Calculated properties

When the (100) surface of VIr8 in I4/mmm (8.1 Å film) is calculated with r2SCAN+SOC, the work function is 4.80 eV.
When Sc2Zr2Ag in I4/mmm is calculated with HSE06 hybrid DFT, the density of states within about 0.4 eV of the Fermi level is 1.026 states/eV per atom.
When a slab cut parallel to the (001) plane of ScTiSi (about 7 Å thick (on the ordered crystal's own axes), with Zr for the outermost Sc) is calculated with DFT (PBEsol) (remark: doubtful), the density of states within about 0.2 eV of the Fermi level is 1.178 states/eV per atom.
When W incorporated on the Cr sublattice in CrIr5 in Cmmm (1 in 6) is calculated with r2SCAN meta-GGA, the density of states within about 0.4 eV of the Fermi level is 0.773 states/eV per atom, the spin polarisation near the Fermi level is 20.43 %, the net spin moment of the cell is 6.262 μB and the largest spin moment on one atom is 2.271 μB.
We ran r2SCAN meta-GGA on a neutral W monovacancy in Nb4W2RuCu in R-3m (32-atom cell, from the pure elements) and found that its defect formation energy is 1.42 eV.
When neutral antisite Nb on the Hf sublattice (next to 2 C and 4 N) in Hf2Nb2CN3 in P4/mmm (32-atom cell) is calculated with r2SCAN meta-GGA, the density of states within about 0.4 eV of the Fermi level is 0.382 states/eV per atom.
When ordered In0.5Ga0.25Al0.25As in I-42m is calculated with HSEsol, the calculated widest gap near the Fermi level is 1.060 eV and the calculated gap between filled and empty levels is 1.060 eV.
When a sheet of TiSe2 is calculated with HSEsol, the electron affinity is 5.28 eV.
We ran HSE06 hybrid DFT on a neutral Ni monovacancy in Ni2Sn3 in P63/mmc (30-atom cell, Sn-rich) (remark: doubtful: it includes the strain energy of another functional's geometry) and found that its defect formation energy is 0.60 eV.
When a neutral Ti vacancy (next to 2 Ge, 3 Si and 10 Ti) in Ti10Ge3Si3 in Amm2 (32-atom cell) is calculated with HSE06 hybrid DFT, the density of states within about 0.4 eV of the Fermi level is 0.429 states/eV per atom.
When a neutral La monovacancy in BaLaTe2 in P4/mmm (32-atom cell) is calculated with DFT (PBEsol) (remark: doubtful), the density of states within about 0.4 eV of the Fermi level is 0.341 states/eV per atom.
When a neutral interstitial O atom in NbWV2S8 in P3m1 (36-atom cell, from the pure elements) is calculated with rVV10, the defect formation energy is -0.29 eV.
We ran DFT (PBEsol) on a neutral Au monovacancy in AuGaSe2 in Cc (32-atom cell, from the pure elements) and found that its defect formation energy is 0.68 eV.
When the (001) surface plane of Pt2AuAg8 in C2/m (6.1 Å film) is calculated with HSE06 hybrid DFT, the density of states within about 0.2 eV of the Fermi level is 0.244 states/eV per atom.
We ran DFT (PBEsol) on the (010) surface plane of Fe4Pd3Ni in C2/m (6.8 Å film) (remark: doubtful) and found that its spin polarisation near the Fermi level is -65.01 %.
When the (001) surface of Sc2S3 in Fddd (16.4 Å film) is calculated with r2SCAN meta-GGA, the surface energy is 0.59 J/m2.
When the (010) surface of SrZnSn2 in P21/m (9.0 Å film) is calculated with HISS, the calculated band gap is 0.00 eV.
When Mo incorporated on the Nb sublattice in CrTi2NbN4 in P2/m (1 in 4) is calculated with HLE17, the density of states within about 0.4 eV of the Fermi level is 0.552 states/eV per atom, the spin polarisation near the Fermi level is 16.45 %, the net spin moment of the cell is 9.88 μB and the largest spin moment on one atom is 3.014 μB.
We ran DFT (PBEsol) on neutral antisite Ag on the vanadium sublattice in A-site-ordered perovskite AgCu3V4O12 (40-atom cell, from the pure elements) and found that its defect formation energy is 7.80 eV.
When RuAg6Ir2 in Immm is calculated with optB88-vdW, the calculated band gap is 0.00 eV.
When the (111) surface plane of L12 MnPd3 in Pm-3m (11.1 Å film) is calculated with MVS, the spin polarisation near the Fermi level is -24.49 % and the largest spin moment on one atom is 4.273 μB.
We ran r2SCAN meta-GGA on the (110) surface plane of ordered CuS0.5Te0.5 in I-42d (5.8 Å film) and found that its work function is 5.51 eV.
When Ga incorporated on the Al sublattice in Co2NiAl in P4/mmm (1 in 8) is calculated with r2SCAN meta-GGA, the substitution energy is 0.57 eV.
When CuIn in P6/mmm is calculated with DFT (PBEsol), the energy of formation is -0.02 eV/atom.
We ran PET-OMAD-S (machine-learned potential) on BaPd2GeAs in I4/mmm and found that its lowest optical phonon at the zone centre (negative if imaginary) is 64.06 cm⁻¹.
We ran DFT-LDA on the (110) surface plane of MnGa2O4 in C2/m (14.3 Å film) (remark: not the ground state) and found that its largest spin moment on one atom is 4.757 μB.
We ran r2SCAN meta-GGA on the (010) surface plane of Rb2ZnGe in Cmcm (19.6 Å film) and found that its work function is 2.46 eV.
When a sheet of MnGeCl4 in C2/m (2 layers) is calculated with r2SCAN+rVV10, the calculated band gap is 3.21 eV.
When the (10-11) surface plane of Hf4C3 in R-3m (14.1 Å film) is calculated with N12, the density of states within about 0.2 eV of the Fermi level is 0.601 states/eV per atom.
When Ba2CdSb2 in Cmc21 is calculated with MACE-MPA-0 (machine-learned potential), the shear modulus (Hill average) is 12.62 GPa, the Young's modulus (Hill average) is 32.71 GPa, the Poisson's ratio (Hill average) is 0.296, the longitudinal speed of sound in a polycrystal is 2.854 km/s, the transverse speed of sound in a polycrystal is 1.537 km/s and the elastic Debye temperature is 150.4 K.
We ran r2SCAN meta-GGA on a two-dimensional (2D) nanosheet of ordered Sb2S0.5Te2.5 and found that its ionization energy is 5.00 eV.
When the (010) surface of Sn2Ge3Te5 in Cm (6.4 Å film) is calculated with DFT (PBEsol), the electron affinity is 4.30 eV.